| crystal | space group | system | theory | remark | result |
|---|---|---|---|---|---|
| tetragonal MnCs₂F₂I₄ | I4/mmm | - | MACE-MPA-0 (machine-learned potential) | - | C11 6.38 GPa; C12 14.19 GPa; C13 2.60 GPa; C33 16.03 GPa; C44 -25.97 GPa |
| tetragonal bismuth oxyselenide | I4/mmm | [001], [100] shear strain component = +0.75% | HSE | - | calculated electronic band gap 1.1 eV |
| tetragonal AuCsSe₂ | P4/mbm | - | GGA-PBEsol | - | mh* (harmonic average over directions) 0.949 m_e |
| orthorhombic NiCo₃Ta₄ | Amm2 | - | EAM (force field) | without LO-TO splitting | ω_max(Γ) 267 cm-1 |
| cubic V₂U | Fd3̄m | - | GGA-PBEsol | - | DOS near EF (about ±0.2 eV) 1.942 states/eV per atom; GH 46.59 GPa; E_Hill 127.5 GPa; Poisson's ratio νH in the Hill approximation 0.368; polycrystalline longitudinal sound velocity 4.289 km s⁻¹; aggregate shear-wave velocity VS 1.962 km s⁻¹ |
| cubic Pt₄RuTa | F4̄3m | - | LAK | doubtful | DOS near EF (about ±0.2 eV) 0.610 states/eV per atom |
| monoclinic Mo₄ZrHfO₁₆ | C2 | P = 20 GPa | HSE | - | calculated smallest direct gap 4.298 eV |
| FePt7Si2 | I4/mmm | - | PBEsol+DMFT | - | largest paramagnetic-state d-shell local moment at long times 2.975 μ_B; largest unscreened (instantaneous) d-shell local moment 3.099 μ_B |
| RbGaP | C2/m | - | GGA-PBEsol | without LO-TO splitting | ω_max(Γ) 285 cm-1 |
| rhombohedral Au₅AgCo | R3m | AFM, alternating (0001) planes | GGA-PBEsol | - | net magnetization 0.0 μ_B/atom |
| tetragonal CHN | I4mm | P = 4 GPa | PBEsol+D3 | - | average electron effective mass 1.32 m_e |
| hexagonal GaTi₂Si | P6₃/mmc | - | GGA-PBEsol | - | DOS near EF (about ±0.2 eV) 0.610 states/eV per atom |